LDA gives In5AlP4Sb2 in P3m1 a cell volume per atom of 27.0 Å^3/atom.
r2SCAN+SOC predicts that Y4Al5Zn in Amm2 has a theoretical bandgap of 0.00 eV.
WC gives YMnCuP2 in I-4m2 (remark: not the ground state) an electronic density of states near the Fermi level (within about 0.2 eV) of 0.570 states/eV per atom, a degree of spin polarisation around E_F of -33.80 %, a largest atomic spin magnetic moment of 1.550 μ_B, a magnetocrystalline anisotropy per atom (positive favours an easy axis over an easy plane) of -0.007 meV per atom, a uniaxial magnetocrystalline anisotropy constant K_u (positive for easy axis) of -0.083 MJ/m³ and an orbital magnetic moment of the most magnetic element of 0.042 μ_B.
GGA-PBEsol predicts that NbRuCoIr in F-43m has a cell volume per atom of 13.9 Å^3/atom.